DFT results

We ran r2SCAN meta-GGA on SrZnIn in C2/m and found that its incompressibility is 41 GPa. We ran r2SCAN meta-GGA on Y2PdSe in Cmcm and found that its incompressibility is 84 GPa. When YMg5In6 in Immm is calculated with r2SCAN meta-GGA, the incompressibility is 50 GPa. We ran r2SCAN meta-GGA on AuSbAs in P213 and found that its incompressibility is 90 GPa. When Ti2TaPt3 in Imma is calculated with r2SCAN meta-GGA, the incompressibility is 226 GPa. We ran r2SCAN meta-GGA on K2NaYF6 in Fm-3m and found that its incompressibility is 42 GPa. We ran r2SCAN+rVV10 on CsZrPS5 in P-1 and found that its incompressibility is 13 GPa. When PdAu2Sn2Sb2 in C2/m is calculated with r2SCAN meta-GGA, the incompressibility is 85 GPa. We ran r2SCAN meta-GGA on CaFe6Ge6 in P6/mmm and found that its incompressibility is 120 GPa. When Fe3RhIr2 in Cmmm is calculated with r2SCAN meta-GGA, the incompressibility is 243 GPa. When Hf6Sn2Si in P-62m is calculated with r2SCAN meta-GGA, the incompressibility is 129 GPa. We ran r2SCAN meta-GGA on Hf2TiPd4As4 in Pm and found that its incompressibility is 138 GPa. When GdAg2 in I4/mmm is calculated with r2SCAN meta-GGA, the incompressibility is 79 GPa. When KCoPO4·H2O in Pc is calculated with r2SCAN+U, the incompressibility is 53 GPa. When Si2SeS3 in Cm is calculated with r2SCAN+rVV10, the incompressibility is 16 GPa. When C5H4O2N2 in P21/m is calculated with r2SCAN+rVV10, the incompressibility is 22 GPa.